Computed values

formula; space group; functional; result
Li6Nb7O14; P63/m; SCAN; E_form -2.6 eV atom⁻¹
platinum scandium chloride PtSc₆Cl₁₀; P1̄; r2SCAN; E_form -2.1 eV atom⁻¹
potassium lanthanum fluoride K₃LaF₆; P2₁/c; r2SCAN; E_form -3.5 eV atom⁻¹
magnesium cadmium selenide MgCd₂Se₃; Cmc2₁; HSE06; calculated band gap E_g 2.3 eV
Ba₂₄RhSb₅I₃₀; C2/m; HSEsol; cell volume per atom 49 Å^3/atom
strontium beryllium manganese oxide Sr₂BeMnO₅; Imma; r2SCAN; K_0 146 GPa
cesium copper antimonide Cs₂Cu₇Sb₂; P321; vdW-DF3-opt2; cell volume per atom 25 Å^3/atom
tantalum niobium telluride Ta₂Nb₁₁Te₂₆; C2/c; r2SCAN+D4; net magnetization 0.0 Bohr magnetons per atom